ZrPt4Pd (Cmcm), (010) surface, 17.8 Å film by EAM (force field) => surface energy per unit area 1.76 J m⁻²
Ta2Ti3NbMo10 (Amm2, No. 38) by r2SCAN meta-GGA => volume 16.0 Å³/atom
Bi2Se2Te (R3m, No. 160), two-dimensional (2D) nanosheet, 1L nanosheet by HISS (remark: doubtful) => VBM depth below vacuum 6.00 eV
In5AlNP5 (P1, No. 1), C_N defect, substitution level 1/4 by r²SCAN+D3(BJ)-ATM (remark: doubtful: it includes the strain energy of another functional's geometry) => ΔE_sub 2.24 eV
ramsdellite titanium(IV) oxide (Pnma, No. 62) by HSE06 hybrid DFT => calculated max. energy gap near EF 4.130 eV, calculated ε(lowest unoccupied) − ε(highest occupied) 4.130 eV; vs expt.: TiO2 (TiO2(B)): band gap 3.0 eV (n-type)
Pd5Zn4Al (P4/mmm, No. 123), (110) facet, t_film = 8.8 Å by BEEF-vdW (remark: doubtful) => electronic density of states near the Fermi level (within about 0.2 eV) 0.304 states/eV per atom
SnGe3Se3Te (R3m), (11-20) surface, 10.1 Å film by HSE06 hybrid DFT => electron affinity 3.98 eV
AuTlBr4 (C2/m, No. 12), two-dimensional (2D) nanosheet, 3-layer by r²SCAN+rVV10 => calculated energy gap 0.98 eV
UPdGa (P-62m, No. 189), (10-10) facet, t_film = 17.6 Å by DFT (PBEsol) => electronic density of states near the Fermi level (within about 0.2 eV) 1.935 states/eV per atom, spin polarization near EF 69.64 %, maximum atom-resolved spin moment 2.308 μ_B
Sc3RhAl3Sn2 (P-62m, No. 189), (10-10) facet, t_film = 6.0 Å by HSE06 hybrid DFT => electronic density of states near the Fermi level (within about 0.2 eV) 0.441 states/eV per atom
Si2SSe3 (Cm, No. 8), Cl_Se defect (site 3 of 3), substitution level 1/18 by rVV10 (remark: doubtful: the moment doesn't fit the electron count, so bands are partly filled on this k-mesh) => net μ_spin per cell 0.777 μ_B, maximum atom-resolved spin moment 0.095 μ_B
HgZn3STe3 (Amm2), (010) surface, 8.5 Å film by HSE06 hybrid DFT => surface energy per unit area 0.29 J m⁻²
hexagonal trinickel nitride by r²SCAN+rVV10 => electronic density of states near the Fermi level (within about 0.4 eV) 0.655 states/eV per atom
Al5P3As2 (Cm, No. 8) by PBEsol+D3(BJ) => hole effective mass (harmonic mean over directions) 0.337 m0
MgYIr4 (F-43m, No. 216), Ir_Mg[0] defect, 24-atom supercell, elemental reference states by r²SCAN+SOC => formation enthalpy 2.68 eV
Ca2BiAs (P4/mmm, No. 123), (110) facet, t_film = 10.0 Å by PET-OMat-S (machine-learned potential) => surface energy per unit area 0.43 J m⁻²
tin monoarsenide (SnAs) (I4mm, No. 107), (100) facet, t_film = 9.9 Å by r²SCAN+rVV10 => WF 4.96 eV
Zr4AgZn (P4/mmm, No. 123), (110) facet, t_film = 9.2 Å by DFT (PBEsol) => WF 4.09 eV
Zr2TaWC4 (P2/m, No. 10), Ta_W[0] defect, 32-atom supercell, elemental reference states by vdW-DF-C09 (remark: doubtful: it includes the strain energy of another functional's geometry) => formation enthalpy -1.53 eV
La2Mn3RhP4 (P-4m2, No. 115), v_P[0] defect (next to 4 Mn), 30-atom supercell, elemental reference states by MACE-MPA-0 (machine-learned potential) => formation enthalpy 3.33 eV
PdNiSn (P21/m, No. 11), (100) facet, t_film = 7.7 Å by HSE06 hybrid DFT => calculated energy gap 0.00 eV
La2Ni4AuSb3 (P-4m2), Cd substituting for Au, 1 in 4 by WC => electronic density of states near the Fermi level (within about 0.4 eV) 0.591 states/eV per atom
Ba2MnO4 (I4/mmm, No. 139) by HSE06 hybrid DFT (remark: not the ground state; doubtful) => calculated energy gap 0.40 eV
Na2PtTe2 (Cmc21), (100) surface, 7.8 Å film by r²SCAN+SOC (remark: doubtful: it includes the strain energy of another functional's geometry) => surface energy per unit area 0.58 J m⁻²
SnGeSi4 (I-4m2, No. 119) by optPBE-vdW => hole effective mass (harmonic mean over directions) 0.158 m0
La2Fe3CoAs2N2 (Cm, No. 8) by DFT (PBEsol) => volume 14.0 Å³/atom
TaFeRhZn (F-43m, No. 216), (110) facet, t_film = 10.6 Å by vdW-DF (remark: doubtful: it includes the strain energy of another functional's geometry) => surface energy per unit area 2.12 J m⁻²
Sc4In2AlN7 (C2/m, No. 12), Ti_Sc defect (site 2 of 2), substitution level 1/8 by DFT (PBEsol) => ΔE_sub 0.81 eV
Ba3RuFe2O9 (P-3m1), neutral O vacancy (next to 1 Fe and 1 Ru), 30-atom cell, from the pure elements by r2SCAN meta-GGA => formation enthalpy 2.68 eV
La2Pt3NiGa4 (P-4m2) by DFT (PBEsol) => electronic density of states near the Fermi level (within about 0.4 eV) 0.696 states/eV per atom
Ba2LaFe3O9 (P-3m1, No. 164) by r2SCAN meta-GGA => electronic density of states near the Fermi level (within about 0.4 eV) 0.188 states/eV per atom, spin polarization near EF 9.46 %, maximum atom-resolved spin moment 3.627 μ_B
CdHg3S2Te2 (R3m, No. 160) by DFT-LDA (remark: doubtful: it includes the strain energy of another functional's geometry) => enthalpy of formation -0.21 eV/atom